PbMg2SeTe2 [Imm2], -1% uniaxial strain along [010] by GGA-PBEsol -> strain-induced change in total energy 0.208 meV atom⁻¹, stress along the uniaxial loading direction (positive for tension) -0.191 GPa
Na$_2$LiCo$_3$O$_6$ [C2/m], +1.5% biaxial strain in the (001) plane by PET-OMat-S (machine-learned potential) -> strain-induced change in total energy 2.911 meV atom⁻¹, average of the two in-plane principal stresses (tension taken as positive) 3.292 GPa
GST [Cm], +3% uniaxial strain along [001], other dimensions held by PET-MAD-S 1.6 (machine-learned potential) -> strain-induced change in total energy 4.832 meV atom⁻¹, stress along the uniaxial loading direction (positive for tension) 1.526 GPa
BiSbTe3, sheet, +1.5% biaxial strain in its plane by GGA-PBE -> strain-induced change in total energy 2.882 meV atom⁻¹, average in-plane stress (tensile positive) 0.998 N/m
GeSe2, sheet, +1.6% biaxial strain in its plane by CHGNet 0.3.0 (machine-learned potential) -> strain-induced change in total energy 1.712 meV atom⁻¹, average in-plane stress (tensile positive) 0.263 N/m
gamma-Ge3N4 [Fd-3m], +1.5% biaxial strain in the (001) plane, other dimensions held by PET-MAD-S 1.6 (machine-learned potential) -> strain-induced change in total energy 7.033 meV atom⁻¹, average of the two in-plane principal stresses (tension taken as positive) 7.363 GPa
antimony sulfoiodide [Pnma], +0.75% uniaxial strain along [001] by PET-OMAD-S+D3(BJ) (machine-learned potential) -> strain-induced change in total energy 0.130 meV atom⁻¹, stress along the uniaxial loading direction (positive for tension) 0.218 GPa
Cd$_5$HgS$_2$Se$_4$ [P3m1], +0.8% biaxial strain in the (0001) plane by PET-OMAD-S (machine-learned potential) -> strain-induced change in total energy 0.951 meV atom⁻¹, average of the two in-plane principal stresses (tension taken as positive) 0.679 GPa